DFT results

Au-In-Sn compound AuInSn2 (P4mm) by MACE-MPA-0 (machine-learned potential) (remark: without LO-TO splitting) -> ω_max(Γ) 98 1/cm